Simulation summary

At the r²SCAN+rVV10 level, the reaction Si-C + HBr → Si-Br + H-C of one molecule with one Si-C bond in amorphous silicon oxycarbide with 9% C and no H (modelled as Si42C10O64) (at one 1.97 Å bond picked for a low product, with the attacked Si bonded to 3 O and 1 C, and the leaving C to 4 Si at angles of 100°, 110° and 111° to the bond, in the product) (remark: the glass is a bond-switching model) shows a q_Bader(attacked Si) of 3.14 e, an atoms-in-molecules (AIM) net charge of the leaving carbon of -2.17 e, a Bader charge of the molecule-derived Br of -0.69 e and a Bader effective charge of the H atom that undergoes transfer of 0.08 e.
According to r²SCAN+rVV10, the reaction Si-CH3 + HBr → Si-Br + CH4 of one molecule with one Si-CH3 bond in hydrogenated amorphous silicon carbide (SiC:H) with 42% H (modelled as Si40C44H60) (at one 1.88 Å bond picked for a low transition state, with the attacked Si bonded to 4 C, and the leaving C to 3 H and 1 Si at angles of 106°, 108° and 120° to the bond, with the molecule beside it, before it reacts) (remark: the glass is a bond-switching model) has a q_Bader(attacked Si) of 2.78 e, an atoms-in-molecules (AIM) net charge of the leaving carbon of -0.72 e, a Bader charge of the molecule-derived Br of -0.16 e and a Bader effective charge of the H atom that undergoes transfer of 0.16 e.
According to r²SCAN+rVV10, the reaction Si-O + H2 → Si-H + H-O of one molecule with one Si-O bond in glassy La2Si2O7 (at the TS of a bond of 1.63 Å taken as typical, attacked Si having 4 O neighbours, leaving O having 1 Si and 2 La neighbours at 103° and 134° from the bond) (remark: a learned potential made the glass; other bonds change too; the highest of 2 saddles) has a q_Bader(attacked Si) of 3.19 e, an atoms-in-molecules (AIM) net charge of the leaving oxygen of -1.46 e, a Bader effective charge of the attacking H atom from the molecule of -0.57 e and a Bader effective charge of the H atom that undergoes transfer of 0.55 e.
According to r²SCAN+rVV10, the reaction Si-O + H2S → Si-SH + H-O of one molecule with one Si-O bond in fluorinated silicate glass (SiOF) containing 7 at.% F (Si36F8O68 cell) (at the transition state of one 1.63-Å bond, selected as giving a low product energy, whose attacked Si carries 4 O and whose leaving O carries 2 Si set at 128° to the bond) (remark: the glass is a bond-switching model) has a q_Bader(attacked Si) of 3.17 e, an atoms-in-molecules (AIM) net charge of the leaving oxygen of -1.51 e, a Bader charge of the molecule-derived S of -0.61 e and a Bader effective charge of the H atom that undergoes transfer of 0.66 e.
According to r²SCAN+rVV10, the reaction Si-CH3 + H2S → Si-SH + CH4 of one molecule with one Si-CH3 bond in organosilicate glass (SiCOH) with CH3/Si = 1/3 (Si30C10O55H30 model) (post-reaction structure, single representative site, starting from Si-C length 1.84 Å, attacked Si coordination 3 O + 1 C, leaving C coordination 3 H + 1 Si, angles at C of 107, 113 and 114 deg to the bond) (remark: the glass is a bond-switching model) has a q_Bader(attacked Si) of 3.13 e and a Bader charge of the molecule-derived S of -0.67 e.
According to r²SCAN+rVV10, the reaction Si-C + HCl → Si-Cl + H-C of one molecule with one Si-C bond in amorphous SiOCN (hydrogen content 11 at.%, cell composition Si40O40N18C10H14) (at one 2.03 Å bond picked for a low transition state, with the attacked Si bonded to 1 O, 1 N and 2 C, and the leaving C to 4 Si at angles of 99°, 115° and 116° to the bond, with the molecule beside it, before it reacts) (remark: the glass is a bond-switching model) has a q_Bader(attacked Si) of 2.93 e, an atoms-in-molecules (AIM) net charge of the leaving carbon of -2.69 e, a Bader charge of the molecule-derived Cl of -0.40 e and a Bader effective charge of the H atom that undergoes transfer of 0.38 e.
According to r²SCAN+rVV10, the reaction Si-O + NH3 → Si-NH2 + H-O of one molecule with one Si-O bond in densified SiO2 glass (at a representative 1.62 Å Si–O bond, attacked Si coordinated by 4 O, leaving O by 2 Si, Si–O–Si angle 125°, before adsorption of the molecule) (remark: the glass is a bond-switching model) has a q_Bader(attacked Si) of 3.27 e and an atoms-in-molecules (AIM) net charge of the leaving oxygen of -1.62 e.
According to r²SCAN+rVV10, the reaction Si-O + CH3OH → Si-OCH3 + H-O of one molecule with one Si-O bond in glassy HfSiO4 (at one 1.62 Å bond picked for a low transition state, with the attacked Si bonded to 4 O, and the leaving O to 1 Si and 2 Hf at angles of 93° and 171° to the bond, with the molecule beside it, before it reacts) (remark: a learned potential made the glass; other bonds change too) has a q_Bader(attacked Si) of 3.25 e, an atoms-in-molecules (AIM) net charge of the leaving oxygen of -1.50 e, a Bader charge of the molecule-derived O of -1.25 e and a Bader effective charge of the H atom that undergoes transfer of 0.66 e.